Q: What does DFT-HSE06 give for aluminum on the silicon site near the interface of SiO2 on polar-face Al0.25Ga0.75N (1.3 Å into the amorphous SiO2 from interface 2, the N face, (000-1), of Al0.25Ga0.75N against SiO2, at a site bonded to 1 N + 3 O) (remark: one site in one model; this method missed its lab check)?
A: The ε(0/-1) − E_VBM, Al0.25Ga0.75N is 0.81 eV, the depth of the (0/-1) level below the Al0.25Ga0.75N conduction band minimum is 2.91 eV, the 0/-1 CTL referenced to the VBM of amorphous SiO2 is 1.67 eV and the E_C − E_t (0/-1, a-SiO2) is 5.80 eV.

Q: What does TASK give for V_O + H near the Al2O3/Al0.25Ga0.75N(0001) interface (0.8 Å into the amorphous Al2O3 from interface 1, the Ga face, (0001), of Al0.25Ga0.75N against Al2O3) (remark: one site in one model; one charge is only metastable; the passivant doesn't stay bonded at the defect; the same calculation in HSE06 missed its lab check)?
A: The ε(+2/+1) − E_VBM, Al0.25Ga0.75N is -0.41 eV.

Task: estimate the DFT-HSE06 result for gallium on the silicon site near the interface of Si3N4 on polar-face Al0.25Ga0.75N (1.9 Å into the amorphous Si3N4 from interface 1, the metal face, (0001), of Al0.25Ga0.75N against Si3N4, at a site bonded to 4 N) (remark: one site in one model; includes a wider rearrangement of the stack; involves a charge at which the stack's own anions bond to each other; the defect moves or rebonds away from this site; this method missed its lab check).
Answer: ε(+1/-1) − E_VBM, Al0.25Ga0.75N 1.62 eV, depth of the (+1/-1) level below the Al0.25Ga0.75N conduction band minimum 2.10 eV, +1/-1 CTL referenced to the VBM of amorphous Si3N4 0.97 eV and E_C − E_t (+1/-1, a-Si3N4) 3.48 eV